Calculated properties

Ge7SiC4 (#156), neutral vacant C site (site 1 of 4), 36-atom cell, from the pure elements; r2SCAN; formation enthalpy -3.03 eV
RbNaPtF6 (#149), neutral vacant F site, 27-atom cell, from the pure elements; MS-B86bl (remark: doubtful: it includes the strain energy of another functional's geometry); formation enthalpy 3.26 eV
FeRh4AuGa2 (#123), neutral Fe-on-Ga antisite defect (next to 4 Fe and 8 Rh), 32-atom cell, from the pure elements; HSE06 (remark: doubtful: it includes the strain energy of another functional's geometry); formation enthalpy 0.93 eV
Hf2Ta5MoC6 (#1), neutral vacant Ta site (site 4 of 5), 28-atom cell, from the pure elements; AM05 (remark: doubtful: it includes the strain energy of another functional's geometry); formation enthalpy 5.75 eV
Ga2BiSbO8 (#65), neutral Ga-on-Bi antisite defect, 48-atom cell, from the pure elements; PBEsol (remark: doubtful); formation enthalpy 0.39 eV
Ni2Se3 (#167), neutral vacant Ni site, 30-atom cell, Ni-rich; vdW-DF-cx (remark: doubtful: it includes the strain energy of another functional's geometry); formation enthalpy 0.86 eV
Pb2FeNbO6 (Amm2), neutral O vacancy (next to 2 Fe), 30-atom cell, from the pure elements; HSE06 (remark: not the ground state; doubtful: it includes the strain energy of another functional's geometry); formation enthalpy 3.60 eV
Ti3Ag3S8 (#166), neutral vacant Ag site (6-fold site), 28-atom cell, from the pure elements; MACE-MPA-0 (machine-learned potential); formation enthalpy 0.53 eV
YRh4Ga2Al (R-3m), neutral Al-on-Rh antisite (14-fold site), 32-atom cell, from the pure elements; PBEsol; formation enthalpy 1.59 eV
Cu3FeSe4 (#215), neutral vacant Fe site, 32-atom cell, from the pure elements; r2SCAN; formation enthalpy 2.57 eV
CoPt4Ni3 (#12), neutral vacant Ni site (next to 2 Co, 4 Ni and 6 Pt), 24-atom cell, from the pure elements; PET-OMat-S (machine-learned potential); formation enthalpy 1.03 eV
FeNb2S6, neutral vacant S site (site 2 of 3) in a sheet, 27-atom cell, from the pure elements; PBEsol; formation enthalpy 1.99 eV
Y2PtNiC (#123), neutral vacant Ni site, 30-atom cell, from the pure elements; PBEsol; formation enthalpy 3.20 eV
In4Al3P3As4 (#1), neutral vacant P site (site 3 of 3), 42-atom cell, from the pure elements; PBEsol (remark: doubtful); formation enthalpy 2.46 eV
Mg2ScZn9 (#12), neutral Sc-on-Mg antisite defect, 36-atom cell, from the pure elements; r²SCAN+D3(BJ); formation enthalpy -1.15 eV
Ta4CuGa (#124), neutral Cu-on-Ga antisite defect, 24-atom cell, from the pure elements; PBEsol; formation enthalpy 0.84 eV
TaMo3Se7Te (#8), neutral vacant Mo site (next to 6 Se), 24-atom cell, from the pure elements; r²SCAN+rVV10; formation enthalpy 4.15 eV
Ba8RhPt3 (R-3m), neutral Ba interstitial, 24-atom cell, from the pure elements; r2SCAN; formation enthalpy 1.63 eV
MgLa14Bi (#123), neutral native La interstitial, 32-atom cell, from the pure elements; LDA (remark: doubtful: it includes the strain energy of another functional's geometry); formation enthalpy 0.35 eV
CaLaAgSe3 (#11), neutral vacant Ag site, 24-atom cell, from the pure elements; r²SCAN+D4 (remark: doubtful: it includes the strain energy of another functional's geometry); formation enthalpy 0.94 eV
Y2Ni4Ga3Si (P-4m2), neutral Ga-on-Ni antisite (site 1 of 3), 30-atom cell, from the pure elements; r²SCAN+rVV10; formation enthalpy -0.16 eV
B2 CoFe (#221), neutral Fe-on-Co antisite defect, 32-atom cell, Fe-rich; r2SCAN; formation enthalpy -0.26 eV
Cs2ScAgF6 (#225), neutral native Ag interstitial, 40-atom cell, from the pure elements; HSE06 (remark: doubtful: it includes the strain energy of another functional's geometry); formation enthalpy 4.66 eV
Zr8N7 (#12), neutral vacant N site (site 2 of 4), 30-atom cell, Zr-rich; PBEsol; formation enthalpy -0.32 eV
Zr8C3N4 (#12), neutral C-on-N antisite defect (site 2 of 3), 30-atom cell, from the pure elements; PBEsol; formation enthalpy 1.76 eV
La3Y12Sc (#123), neutral vacant La site (site 2 of 2), 32-atom cell, from the pure elements; PBEsol; formation enthalpy 1.86 eV
TaW5Mo4 (P4/mmm), neutral W vacancy (site 2 of 3), 40-atom cell, from the pure elements; r2SCAN; formation enthalpy 3.58 eV
Sc2NiIn (#123), neutral vacant In site, 32-atom cell, from the pure elements; PET-OMAD-S (machine-learned potential); formation enthalpy 1.85 eV
ZrTi4NbN6 (#156), neutral interstitial O, 48-atom cell, from the pure elements; r²SCAN+D3(BJ)-ATM; formation enthalpy 1.04 eV
Mg2Ir3Zn3 (#38), neutral vacant Zn site (12-fold site), 24-atom cell, from the pure elements; r2SCAN; formation enthalpy 2.72 eV
La4Ge3 (#220), neutral native Ge interstitial, 28-atom cell, La-rich; HSE06 (remark: doubtful: it includes the strain energy of another functional's geometry); formation enthalpy 3.26 eV
WMoPtAl9 (#149), neutral vacant Al site (site 3 of 4), 36-atom cell, from the pure elements; HSE06 (remark: doubtful: it includes the strain energy of another functional's geometry); formation enthalpy 1.81 eV